Simulation summary

Crystal, Space group, System, Method, Remark, Result
Zr₂GeSiO₈, I4̄, -, LDA, -, computed smallest valence-to-conduction band gap at the same k-point 4.271 eV
VTa₄C₅, R3̄m, -, GGA-PBEsol, -, atomic volume 11 A^3/atom
Ni₃Co₅SiGe₃, P3m1, -, MACE-MPA-0 (machine-learned potential), -, atomic volume 11 A^3/atom
FeNiCdPb, P4mm, -, r²SCAN, -, magnetization M 0.7 μB per atom
Ti₂TaZrSi₄, Pmmm, -, GGA-PBEsol, -, unit-cell edge length a 3.642 angstrom; b lattice parameter 4.442 angstrom; c-axis length 7.576 angstrom; theoretical density 6.508 g/cm^3; average nearest-neighbor distance ⟨dNN⟩ 2.611 angstrom; distance from silicon to the closest atom in its first coordination shell 2.593 angstrom
calcite (CaCO₃), -, +1.5% shear strain between [1-100] and [0001], GGA-PBE, doubtful, reciprocal of the direction-averaged inverse hole effective mass 2.643 mₑ
SnZrSe₄, Imma, +2% biaxial strain in the (100) plane, GGA-PBEsol, -, electronic DOS in a window of about ±0.4 eV centered on the Fermi energy 0.315 states/eV per atom
Fe2Co3Au3, Pmmm, -, EAM (force field), -, atomic volume 13 A^3/atom